Simulation summary

## Pd₄Cu₅Ag (space group P4/mmm, #123)
r²SCAN results
average Bader charge of Pd: -0.27 e
average Bader charge of Cu: 0.23 e
average Bader charge of Ag: -0.06 e